| Formula | Space group | System | Method | Remark | Total (electronic + ionic) dielectric constant |
|---|---|---|---|---|---|
| Cs2CoS2F | P-3m1 | +2.25% uniaxial strain along [0001], other dimensions held | DFT (PBEsol) | doubtful | 14.3 |